First-principles data

When RhPt3Sb4 in P-3m1 (slab: large) is calculated with RPBE (remark: −0.32 eV on another face), the adsorption energy of S by RPBE is -0.01 eV.
We ran HSE on Ru2TiGe in P63/mmc, #194 and found that its density is 8.96 g/cm³ and its energy above competing phases is 592 meV/atom.
We ran r²SCAN+rVV10 on Sn(SeO3)2 in Pa-3, #205 and found that its formation energy is -1.19 eV/atom.
When ordered LiBaSr0.5Ca0.5SiN3 in Cc, #9 is calculated with r²SCAN, the electronic permittivity by r2SCAN is 5.00.
When Cd3BeS8 in R3 is calculated with r²SCAN, the bulk modulus is 39 GPa.
We ran r²SCAN+rVV10 on GeS in Pmmn and found that its density is 3.66 g/cm³, its energy above competing phases is 45 meV/atom and its cohesive energy is 3.82 eV/atom. In the lab, GeS (Pnma) shows a cohesive energy of 715 kJ/mol (heats of formation). In the lab, GeS (amorphous) shows a density of 3.31 g/cm³ (red-brown form, specific gravity).
When the (010) surface of Zn2BeS3 in Cc, #9 is calculated with r²SCAN+rVV10, the surface energy is 0.73 J/m2.
When Ag3As2O6 in P63/mcm, #193 is calculated with r²SCAN, the shear modulus is 34 GPa and the Young's modulus is 92 GPa.
When Fe3CoAlSi3 in R3, #146 is calculated with r²SCAN, the net magnetic moment is 0.52 μB/atom.
When the V_N^{0} defect in Ti2InN MAX phase (at the N-rich extreme) is calculated with r²SCAN, the formation energy is 4.78 eV.
We ran r²SCAN on Ni5Cu12O in P-4m2, #115 and found that its volume is 11.1 Å³/atom.
We ran HSE on Zn3Ga10As4Te12 in P-43n, #218 and found that its calculated band gap is 1.21 eV.